## non-crystalline In–Ga–Zn oxide with [In]:[Ga]:[Zn] = 4:2:3, In atom (with a share of the trapped electrons; neighbours O at 2.05, 2.18, 2.25, 2.29 and 2.35 Å; nearest metal In at 2.99 Å; 1.94 Å from the defect) at an O vacancy (charge 0; the missing O was bonded to 3 In and 1 Zn; nearest metals In at 1.9 Å, In at 2.2 Å, Zn at 2.3 Å, In at 2.3 Å and Zn at 3.2 Å)
r2SCAN results
remark: not checked against measurements; a learned potential made the glass; it may ionize in a larger cell; with the core hole its sign may differ
initial-state ΔBE(In 1s) vs. the In mean in the defect-free film: 0.09 eV
In 1s binding energy shift in the initial-state approximation, relative to the same atom without the defect: 0.40 eV

## amorphous In-Ga-O with In:Ga = 1:1, In atom (bonded to 5 O and 1 H; to 5 O without the defect; 1.85 Å from the defect) at an O vacancy holding one H (charge +1; as H on metal; the missing O was bonded to 2 In and 1 Ga; nearest metals In at 1.8 Å, In at 2.0 Å, Ga at 2.8 Å, In at 3.6 Å and Ga at 3.7 Å)
r2SCAN results
remark: not checked against measurements; a learned potential made the glass; includes a lasting rearrangement of the glass; without the cell's charged background, about 0.2 eV higher per unit of positive charge; with the core hole its sign may differ
initial-state ΔBE(In 1s) vs. the In mean in the defect-free film: 0.30 eV
In 1s binding energy shift in the initial-state approximation, relative to the same atom without the defect: 0.30 eV

## amorphous In-Ga-Zn oxide (In:Ga:Zn = 2:1:1), In atom (bonded to 6 O; to 5 O without the defect; 3.20 Å from the defect) at interstitial H (charge +1; as a hydroxyl; nearest metals Zn at 2.5 Å, In at 2.6 Å, In at 2.7 Å, In at 2.9 Å and In at 3.2 Å)
r2SCAN results
remark: not checked against measurements; a learned potential made the glass; without the cell's charged background, about 0.2 eV higher per unit of positive charge; with the core hole its sign may differ
initial-state ΔBE(In 1s) vs. the In mean in the defect-free film: 0.05 eV
In 1s binding energy shift in the initial-state approximation, relative to the same atom without the defect: 0.07 eV

## InGaZnO4 in the amorphous state, In atom (with a share of the trapped electrons; neighbours O at 2.21, 2.22, 2.22 and 2.25 Å; H at 1.97 Å; nearest metal In at 2.87 Å; 1.97 Å from the defect) at an O vacancy holding one H (charge -1; as H on metal; the missing O was bonded to 2 In and 1 Zn; nearest metals In at 2.0 Å, In at 2.1 Å, Zn at 2.4 Å, Ga at 2.8 Å and Ga at 2.9 Å)
r2SCAN results
remark: not checked against measurements; a learned potential made the glass; metals trap two of the electrons, and in HSE06 such forms are almost never as stable as charge +1; without the cell's charged background, about 0.2 eV higher per unit of positive charge; with the core hole its sign may differ
initial-state ΔBE(In 1s) vs. the In mean in the defect-free film: 0.34 eV
In 1s binding energy shift in the initial-state approximation, relative to the same atom without the defect: 0.62 eV

## non-crystalline In–Ga–Zn oxide with [In]:[Ga]:[Zn] = 2:1:2, In atom (bonded to 5 O; 3.08 Å from the defect) at interstitial H (charge +1; as a hydroxyl; nearest metals In at 2.5 Å, Zn at 2.7 Å, In at 2.8 Å, Ga at 2.9 Å and In at 3.1 Å)
r2SCAN results
remark: not checked against measurements; a learned potential made the glass; without the cell's charged background, about 0.2 eV higher per unit of positive charge; with the core hole its sign may differ
initial-state ΔBE(In 1s) vs. the In mean in the defect-free film: 0.00 eV
In 1s binding energy shift in the initial-state approximation, relative to the same atom without the defect: 0.03 eV

## non-crystalline In–Ga–Zn oxide with [In]:[Ga]:[Zn] = 10:1:1, In atom (bonded to 5 O; 2.93 Å from the defect) at interstitial H (charge -1; as a hydroxyl; nearest metals In at 2.4 Å, In at 2.5 Å, In at 2.6 Å, In at 2.7 Å and In at 2.9 Å)
r2SCAN results
remark: not checked against measurements; a learned potential made the glass; the structure isn't a minimum in HSE06; it may ionize in a larger cell; metals trap two of the electrons, and in HSE06 such forms are almost never as stable as charge +1; includes a lasting rearrangement of the glass; without the cell's charged background, about 0.2 eV higher per unit of positive charge; with the core hole its sign may differ
initial-state ΔBE(In 1s) vs. the In mean in the defect-free film: 0.31 eV
In 1s binding energy shift in the initial-state approximation, relative to the same atom without the defect: 0.17 eV

## non-crystalline In–Ga–Zn oxide with [In]:[Ga]:[Zn] = 3:1:1, In atom (bonded to 5 O; 2.56 Å from the defect) at interstitial H (charge -1; as H on metal; nearest metals Zn at 1.6 Å, Zn at 1.7 Å, In at 2.6 Å, In at 2.7 Å and In at 3.5 Å)
r2SCAN results
remark: not checked against measurements; a learned potential made the glass; usually not the lowest form at this charge; includes a lasting rearrangement of the glass; without the cell's charged background, about 0.2 eV higher per unit of positive charge; with the core hole its sign may differ
initial-state ΔBE(In 1s) vs. the In mean in the defect-free film: -0.12 eV
In 1s binding energy shift in the initial-state approximation, relative to the same atom without the defect: 0.05 eV

## non-crystalline In–Ga–Zn oxide with [In]:[Ga]:[Zn] = 4:1:1, In atom (bonded to 5 O; to 6 O without the defect; 2.67 Å from the defect) at an O vacancy holding one H (charge -1; as H on metal; the missing O was bonded to 2 In, 1 Ga and 1 Zn; nearest metals Zn at 1.8 Å, In at 1.8 Å, Zn at 2.5 Å, In at 2.7 Å and In at 3.5 Å)
r2SCAN results
remark: not checked against measurements; a learned potential made the glass; it may ionize in a larger cell; metals trap two of the electrons, and in HSE06 such forms are almost never as stable as charge +1; without the cell's charged background, about 0.2 eV higher per unit of positive charge; with the core hole its sign may differ
initial-state ΔBE(In 1s) vs. the In mean in the defect-free film: -0.01 eV
In 1s binding energy shift in the initial-state approximation, relative to the same atom without the defect: -0.15 eV

## amorphous In-Zn-O with In:Zn = 2:1, In atom (bonded to 6 O; 3.78 Å from the defect) at an O vacancy holding two H (charge +2; as one H on metal and a hydroxyl; the missing O was bonded to 2 In and 2 Zn; nearest metals In at 2.0 Å, Zn at 2.1 Å, In at 2.7 Å, Zn at 3.3 Å and Zn at 3.4 Å)
r2SCAN results
remark: not checked against measurements; a learned potential made the glass; without the cell's charged background, about 0.2 eV higher per unit of positive charge; with the core hole its sign may differ
initial-state ΔBE(In 1s) vs. the In mean in the defect-free film: -0.06 eV
In 1s binding energy shift in the initial-state approximation, relative to the same atom without the defect: 0.01 eV

## amorphous In-Ga-Zn oxide (In:Ga:Zn = 1:3:2), In atom (bonded to 4 O; to 5 O without the defect; 3.51 Å from the defect) at an O vacancy holding two H (charge 0; as two H on metals; the missing O was bonded to 2 In, 1 Ga and 1 Zn; nearest metals In at 1.6 Å, Ga at 1.8 Å, Zn at 2.7 Å, In at 3.3 Å and Ga at 3.8 Å)
r2SCAN results
remark: not checked against measurements; a learned potential made the glass; the structure isn't a minimum in HSE06; includes a lasting rearrangement of the glass; with the core hole its sign may differ
initial-state ΔBE(In 1s) vs. the In mean in the defect-free film: 0.33 eV
In 1s binding energy shift in the initial-state approximation, relative to the same atom without the defect: 0.01 eV

## amorphous In2O3, In atom (bonded to 5 O; 2.87 Å from the defect) at an O vacancy (charge +2; the missing O was bonded to 3 In; nearest metals In at 2.5 Å, In at 2.9 Å, In at 3.2 Å, In at 3.6 Å and In at 3.8 Å)
r2SCAN results
remark: not checked against measurements; a learned potential made the glass; includes a lasting rearrangement of the glass; without the cell's charged background, about 0.2 eV higher per unit of positive charge; with the core hole its sign may differ
initial-state ΔBE(In 1s) vs. the In mean in the defect-free film: 0.64 eV
In 1s binding energy shift in the initial-state approximation, relative to the same atom without the defect: 0.25 eV

## non-crystalline In–Ga–Zn oxide with [In]:[Ga]:[Zn] = 1:1:2, In atom (with a share of the trapped electrons; neighbours O at 2.14, 2.15, 2.29 and 2.31 Å; nearest metal In at 2.80 Å; 5.02 Å from the defect) at interstitial H (charge -1; as a hydroxyl; nearest metals Ga at 2.4 Å, In at 2.6 Å, Zn at 2.9 Å, Ga at 3.1 Å and Ga at 3.3 Å)
r2SCAN results
remark: not checked against measurements; a learned potential made the glass; metals trap two of the electrons, and in HSE06 such forms are almost never as stable as charge +1; includes a lasting rearrangement of the glass; without the cell's charged background, about 0.2 eV higher per unit of positive charge; with the core hole its sign may differ
initial-state ΔBE(In 1s) vs. the In mean in the defect-free film: 0.21 eV
In 1s binding energy shift in the initial-state approximation, relative to the same atom without the defect: 0.13 eV